DFT results

## Ti3AlSi [Pm-3m]
PBE results
lowest zone-center optical phonon frequency (negative if imaginary): -84.12 cm⁻¹

## Li6Se2ClI [P4/mmm]
MACE-MPA-0 (machine-learned potential) results
lowest zone-center optical phonon frequency (negative if imaginary): -171.2 cm⁻¹